Computed values

Formula & Symmetry & Theory & Current spin polarization (I_maj − I_min)/(I_maj + I_min) [%] & Smallest principal value of the plasma frequency tensor [eV] & ωp (maximum over directions) [eV] & Resistivity–MFP product [10⁻¹⁶ Ω m²] & Minimum ρλ over the transport axes [10⁻¹⁶ Ω m²] & (ρλ)_max (worst axis) [10⁻¹⁶ Ω m²] \\
\hline
KSrSi2O6 & Fm-3m & DFT-r2SCAN & 0.00 & 2.61 & 2.61 & 18.8 & 18.8 & 18.8 \\